compound  space group  case  method  remark  ΔE_sub [eV]
ThIrAl  P31m  Fe_Ir center (next to 3 Al and 6 Th), 1-in-9 replacement  r²SCAN  -  2.82
H6AlO4I  C2/c  Te_I center, 1-in-4 replacement  r2SCAN+D3(BJ)-ATM  doubtful: it includes the strain energy of another functional's geometry  2.59
HfNb2WN2  P4mm  S_N center (next to 4 Hf, 1 Nb and 1 W), 1-in-8 replacement  PET-OMat-S (machine-learned potential)  -  2.31
TiPd2Au4  C2/m  Mo substituting for Ti, 1 in 4  MS-PBEl  doubtful: it includes the strain energy of another functional's geometry  2.47
PtCoO2 delafossite  -  Sb_Co center, 1-in-7 replacement  r²SCAN  doubtful  3.32
In3GaAs4  Amm2  Al substituting for Ga, 1 in 4  HSE  doubtful: it includes the strain energy of another functional's geometry  -0.36
w-BN  P63mc  Se substituting for B, 1 in 24  r2SCAN+D4  doubtful: it includes the strain energy of another functional's geometry  14.93
V3AlC2  P63/mmc  N_C center, 1-in-16 replacement  r2SCAN+rVV10  -  -1.15
In4N2PAs  P3m1  Te_P center, 1-in-4 replacement  LDA  doubtful: it includes the strain energy of another functional's geometry  0.64
LaVO4  P21/c  P substituting for O (site 2 of 4), 1 in 16  OFR2  doubtful: it includes the strain energy of another functional's geometry  6.25
hexagonal gadolinia  -  Sc_Gd center, 1-in-12 replacement  HSE  doubtful: it includes the strain energy of another functional's geometry  0.04
MoPt2Cu  P4/mmm  Nb_Mo center, 1-in-8 replacement  PET-MAD-S 1.6 (machine-learned potential)  -  -0.93
RuPtNi2Al4  P4/mmm  Cu_Pt center, 1-in-4 replacement  GGA-PBEsol  -  1.64
Zr3Co2Ga4  P-6  Ir_Co center (next to 3 Ga and 6 Zr), 1-in-6 replacement  GGA-PBEsol  -  -0.65
wolframite-type magnesium tungstate  -  In_W center, 1-in-4 replacement  HSE  doubtful: it includes the strain energy of another functional's geometry  9.58
IrO2  P42/mnm  Y substituting for Ir, 1 in 8  r²SCAN  doubtful  -5.62
ZnInPS  R3m  Ag_Zn center, 1-in-7 replacement  GGA-PBEsol  -  1.50
In3GaAl2Sb6  Pmm2  Ge_Sb center (site 3 of 4), 1-in-24 replacement  LDA  doubtful: it includes the strain energy of another functional's geometry  0.64
Ru2CoNiAl4  P4/mmm  Pd_Ru center (site 1 of 2), 1-in-8 replacement  r²SCAN  doubtful: it includes the strain energy of another functional's geometry  -0.10
Ti2ZnN  P63/mmc  As substituting for N, 1 in 8  MACE-MPA-0 (machine-learned potential)  -  4.87
MgGa2Se2Te2  P1  Cu_Mg center, 1-in-5 replacement  PET-OMat-S+D3(BJ) (machine-learned potential)  -  2.02
NbNiSi  P4/nmm  In_Si center, 1-in-8 replacement  r2SCAN+rVV10  -  3.02
orthorhombic zinc silicon nitride  Pna21  Bi_Zn center, 1-in-8 replacement  r2SCAN+D4  doubtful: it includes the strain energy of another functional's geometry  5.79
RhPd3Te6  R3  Br_Te center (site 2 of 2), 1-in-18 replacement  MS-PBEl  doubtful: it includes the strain energy of another functional's geometry  0.42
Ni3Ti-type TiPd3  -  Mg_Ti center (site 2 of 2), 1-in-12 replacement  PET-OMAD-S (machine-learned potential)  -  0.20
Ge2SiN4  R3m  B_Si center (4-fold site), 1-in-4 replacement  LDA  doubtful: it includes the strain energy of another functional's geometry  3.79
In7As5Sb2  I-4m2  Sn_In center (site 4 of 4), 1-in-14 replacement  r2SCAN+SOC  doubtful: it includes the strain energy of another functional's geometry  1.15
TiV3  Fm-3m  Hf_Ti center, 1-in-8 replacement  GGA-PBEsol  -  0.45
Sc6AlSn  P4/mmm  Cd_Sn center, 1-in-4 replacement  HSE  doubtful: it includes the strain energy of another functional's geometry  1.04
BaPtBi3  P1  K_Ba center, 1-in-6 replacement  r²SCAN  -  1.40
pentavanadium octasulfide  C2/m  Sc_V center (site 1 of 3), 1-in-10 replacement  r²SCAN  doubtful: it includes the strain energy of another functional's geometry  -1.95
Cs2SrCdAs2  P-4m2  P_As center, 1-in-16 replacement  GGA-PBEsol  -  0.21